Simulation summary

compound & symmetry & case & method & remark & formation energy relative to that of C's most stable site (extreme Al-rich limit, where a native defect costs no energy) [eV] & formation energy relative to that of C's most stable site (extreme Ti-rich limit, where a native defect costs no energy) [eV] & formation energy relative to that of C's most stable site (chemical potentials midway between their two extremes) [eV] \\
\hline
Al2Ti & Cmmm, No. 65 & vacancy–C complex (V_Al–C_i), Al(4j) vacancy, axes chosen with b > a & RPBE & not checked against measurements & 1.98 & 1.28 & 1.63 \\